Simulation summary

Formula	Symmetry	System	Method	Result
hcp Sr	P63/mmc	(10-10) surface, 7.2 Å film	r²SCAN	mean distance to the nearest neighbour 4.147 Å; distance between the film's outermost nuclei 4.847 Å; shortest distance between two atoms 4.147 Å
rock salt titanium(IV) carbide	-	(001) slab, 8.6 Å thick	PBEsol	mean distance to the nearest neighbour 2.105 Å; distance between the film's outermost nuclei 6.521 Å; shortest distance between two atoms 2.069 Å
Ti$_2$PtNiSi$_2$	Pmn2$_1$	(100) slab, 3.7 Å thick	r²SCAN	mean distance to the nearest neighbour 2.401 Å; distance between the film's outermost nuclei 2.473 Å; shortest distance between two atoms 2.324 Å
Sn2CSi	P3m1	(11-20) surface, 5.9 Å film	PBE	mean distance to the nearest neighbour 2.284 Å; distance between the film's outermost nuclei 5.008 Å; shortest distance between two atoms 2.111 Å
elemental tantalum (Ta)	-	film, in (001) orientation,, thickness ≈ 10 Å, Ti substituted for the outermost Ta	PBE	mean distance to the nearest neighbour 2.811 Å; height between the outermost atoms 7.976 Å; distance from a replaced site to the nearest atom of the rest of the film 2.784 Å
lithium gallium diselenide (LiGaSe$_2$)	R3m	(11-20) slab, 12.2 Å thick	PBE	mean distance to the nearest neighbour 2.393 Å; distance between the film's outermost nuclei 11.30 Å; shortest distance between two atoms 2.284 Å
Cd2SSe	P3m1	(11-20) surface, 8.4 Å film	PBEsol	mean distance to the nearest neighbour 2.508 Å; distance between the film's outermost nuclei 6.944 Å; shortest distance between two atoms 2.449 Å
anticotunnite sodium monosulfide	-	(010) slab, 10.8 Å thick	PBE	mean distance to the nearest neighbour 2.720 Å; distance between the film's outermost nuclei 9.436 Å; shortest distance between two atoms 2.655 Å
RuCuAl$_2$	P4/mmm	(110) slab, 4.3 Å thick	PBE	mean distance to the nearest neighbour 2.568 Å; distance between the film's outermost nuclei 2.405 Å; shortest distance between two atoms 2.547 Å
IrNi$_2$Au	Pmmm	(110) slab, 6.5 Å thick	PBE	mean distance to the nearest neighbour 2.552 Å; distance between the film's outermost nuclei 4.664 Å; shortest distance between two atoms 2.460 Å
ZrTiN$_2$	P-6m2	(11-20) slab, 9.1 Å thick	PBEsol	mean distance to the nearest neighbour 2.080 Å; distance between the film's outermost nuclei 7.724 Å; shortest distance between two atoms 1.963 Å
In$_2$Se$_5$	-	nanosheet	PBEsol	mean distance to the nearest neighbour 2.577 Å; height between the outermost atoms 3.571 Å; lattice constant a 3.921 Å; lattice constant b 15.26 Å; mean distance from Se to its 3 nearest neighbours 2.643 Å